Simulation summary

r²SCAN gives Bi incorporated on the Si sublattice (site 2 of 7) in 21R-silicon carbide (with 14.3% bismuth) a total spin magnetic moment of the cell of 1 μB and a largest atomic spin magnetic moment of 0.487 μB.

AM05 gives As incorporated on the Te sublattice in tetragonal Rb5NaO2Te (P4/mmm) (substituted fraction x = 1/4) a total spin magnetic moment of the cell of 1 μB and a largest atomic spin magnetic moment of 0.298 μB.

r²SCAN gives N substituting for O (5-fold site) in NaLiCO3 (P-62m) (1 in 18) a total spin magnetic moment of the cell of 1 μB and a largest atomic spin magnetic moment of 0.436 μB.

r²SCAN+rVV10 predicts that Fe substituting for In in InGaZnO4 (R3m) (1 in 4) has a total spin magnetic moment of the cell of 5 μB and a largest atomic spin magnetic moment of 4.111 μB.

r²SCAN gives the neutral O vacancy (next to 1 Fe) in orthorhombic ScBiFe2O6 (Amm2) (30-site supercell) (remark: not the ground state) a total spin magnetic moment of the cell of 28 μB and a largest atomic spin magnetic moment of 3.821 μB.

LDA predicts that the neutral Sb vacancy (7-fold site) in monoclinic Ba7Sb4O (C2/m) (36-site supercell) (remark: doubtful) has a total spin magnetic moment of the cell of 0.000 μB and a largest atomic spin magnetic moment of 0.000 μB.

HSE06 predicts that a neutral C interstitial in IrIn8O8 (I4/mmm) (34-atom cell) has a total spin magnetic moment of the cell of 0.000 μB and a largest atomic spin magnetic moment of 0.000 μB.

r²SCAN predicts that a neutral Ga antisite on the As site (next to 4 Ga) in monoclinic In3Ga4P5As2 (Cm) (42-site supercell) (remark: doubtful: the moment doesn't fit the electron count, so bands are partly filled on this k-mesh) has a total spin magnetic moment of the cell of 1.098 μB and a largest atomic spin magnetic moment of 0.115 μB.

LDA+U gives Si incorporated on the P sublattice in monoclinic CuP2O4H4 (P2_1/c) (with 25% silicon) a total spin magnetic moment of the cell of 1 μB and a largest atomic spin magnetic moment of 0.658 μB.

TASK predicts that a neutral Li vacancy (site 1 of 6) in Li3TaO4 (P2/c) (48-atom cell) has a total spin magnetic moment of the cell of 1 μB and a largest atomic spin magnetic moment of 0.544 μB.

r²SCAN+rVV10 predicts that Br incorporated on the S sublattice (site 1 of 2) in a sheet of ZrTiSnS6 (substituted fraction x = 1/24) (remark: doubtful) has a total spin magnetic moment of the cell of 0.999 μB.

r²SCAN gives P incorporated on the O sublattice (site 5 of 5) in triclinic H2CuSeO5 (P-1) (substituted fraction x = 1/20) a total spin magnetic moment of the cell of 5 μB and a largest atomic spin magnetic moment of 0.754 μB.